Calculated properties

[r2SCAN meta-GGA] rhombohedral SrIrGe₂ (R-3m, No. 166): density of states within about 0.2 eV of the Fermi level = 0.560 states/eV per atom, mean Fermi velocity = 4.340 10⁵ m/s
[r2SCAN+rVV10] monoclinic Ag₂GaAl₂ (P2/m, No. 10): calculated band gap = 0.0 eV
[r2SCAN meta-GGA] tetragonal LaGe₂TaO₈ (I-4, No. 82): density = 7.258 g/cm³, mean distance to the nearest neighbour = 1.845 Å, lattice constant a = 4.930 Å, lattice constant c = 11.16 Å, mean distance from the La site to its 8 nearest neighbours = 2.440 Å
[r2SCAN meta-GGA] tetragonal LaAg₂GeSi (I4mm, No. 107): volume = 20 Å³ per atom
[DFT (PBEsol)] rhombohedral Pb₃Sn₂S₂Se₃ (R3m, No. 160), -1.5% biaxial strain in the (11-20) plane: energy relative to the unstrained cell = 4.075 meV/atom, mean in-plane stress, positive in tension = -1.679 GPa
[HSE06 hybrid DFT] rhombohedral Na₂InAsI₆ (R3, No. 146): volume = 40 Å³ per atom
[EAM (force field)] Mg2Pd (P-3m1): elastic constant C11 = 114.4 GPa, elastic constant C12 = 51.65 GPa, elastic constant C13 = 28.54 GPa, elastic constant C33 = 99.87 GPa, elastic constant C44 = 14.72 GPa
[GAM] rhombohedral YCoH₆ (R-3m, No. 166): hole mass (harmonic mean over directions) = 0.370 m_e, shear modulus (Hill average) = 42.29 GPa, Young's modulus (Hill average) = 105.7 GPa, elastic constant C11 = 155.7 GPa, elastic constant C12 = 43.58 GPa
[DFT (PBEsol)] orthorhombic ordered Ta₀.₅Nb₀.₅Mo₄ (Cmmm, No. 65), -1% biaxial strain in the (001) plane: lowest optical phonon at the zone centre (negative if imaginary) = 111.8 cm⁻¹
[MS1] orthorhombic Y₂InSn (Amm2, No. 38): formation energy = -0.8 eV per atom
[DFT (PBEsol)] CsNaCdSe2 (I-4m2): elastic constant C13 = 11.84 GPa, elastic constant C33 = 29.61 GPa, elastic constant C44 = 8.68 GPa, Poisson's ratio (Hill average) = 0.264, longitudinal speed of sound in a polycrystal = 2.794 km/s, transverse speed of sound in a polycrystal = 1.583 km/s
[BEEF-vdW] ZnCdSe2 (P4/mmm): lowest optical phonon at the zone centre (negative if imaginary) = -72.08 cm⁻¹